Compound & Space group & Method & Result \\
\hline
KNiPS$_{4}$ & I4/mcm, no. 140 & r2SCAN meta-GGA & exothermicity of the O$_{2}$ uptake reaction 5.74 eV per molecule; first-step O$_{2}$ uptake by mass 6.2 % \\
Mg$_{5}$CdAs$_{4}$ & P3m1, no. 156 & r2SCAN+rVV10 & formation energy with respect to competing phases 20 meV/atom \\
Cs$_{4}$AuInSn$_{3}$ & Cc, no. 9 & GGA-PBE & atomic volume 45.1 Å³/atom \\
InSbSe$_{3}$ & Pnma, no. 62 & r2SCAN+rVV10 & net magnetic moment μ 0.00 Bohr magnetons per atom \\
CeTaN3 & Pnma & r2SCAN meta-GGA & net magnetic moment μ 0.00 Bohr magnetons per atom \\
Na$_{2}$Hg(CO$_{3}$)$_{2}$ & R$\bar{3}$, no. 148 & HSE06 hybrid DFT & heat of formation -1.41 eV per atom \\
BaP$_{2}$ & C2/c, no. 15 & diffusion Monte Carlo on cohesion (with LDA's fixed nodes) & DMC atomization energy per atom 3.84 eV per atom \\
ZnBe$_{2}$MoN$_{4}$ & P2$_{1}$, no. 4 & r2SCAN meta-GGA & heat of formation -0.70 eV per atom \\